* 2H-LiNbS2, -3.6% uniaxial strain along [11-20]: DFT (PBEsol) (remark: without LO-TO splitting) top zone-centre optical mode 476 cm⁻¹
* cadmium gold aluminum sulfide (CdAuAlS4) (space group R3m, No. 160): MACE-MPA-0 (machine-learned potential) (remark: doubtful: it relaxed to a cell whose proportions differ from the given one's by over 8%; without LO-TO splitting) top zone-centre optical mode 425 cm⁻¹